ScY3O6 in Ia-3 was studied in DFT-r2SCAN, where its heat of formation equals -3.84 eV per atom.

Ga2Mn6B in I4/mmm was studied in DFT-r2SCAN, where its heat of formation equals -0.17 eV per atom.

Within DFT-HSE06, Sr10O17As4 in P1 is found to have a heat of formation of -2.39 eV per atom.

Within DFT-r2SCAN, Mo6Ti30Rb2N39 in P-31m is found to have a heat of formation of -1.60 eV per atom.

In the lab, HfO2 (phase not stated) shows a formation enthalpy of -1120 kJ/mol (298 K). rutile HfO2 in P42/mnm was studied in DFT-HSE06, where its heat of formation equals -3.60 eV per atom.

Ga3Hf4 in I-43d was studied in DFT-r2SCAN, where its heat of formation equals -0.41 eV per atom.

Within HSEsol, AuBi5Ba6Cl30 in P-1 is found to have a heat of formation of -1.70 eV per atom.

Cu2NiAl in Pmma was studied in DFT-r2SCAN, where its heat of formation equals -0.29 eV per atom.